amorphous InGaZnO4, O atom (neighbours Ga at 1.93 Å (which has 4 O), Zn at 2.01 Å (5 O), Zn at 2.06 Å (4 O), In at 2.23 Å (6 O); 3.59 Å from the defect) at an O vacancy (charge +2; the missing O was bonded to 1 In and 3 Zn; nearest metals Zn at 2.0 Å, In at 2.2 Å, Zn at 2.4 Å, Zn at 2.7 Å and Zn at 3.3 Å) | r²SCAN with half a core hole (remark: such values missed their lab check; a learned potential made the glass; includes a lasting rearrangement of the glass) | shift of the onset of the O K-edge absorption (relative to the same atom without the defect): -0.03 eV | shift of the centroid of the O K-edge absorption (relative to the same atom without the defect): -0.07 eV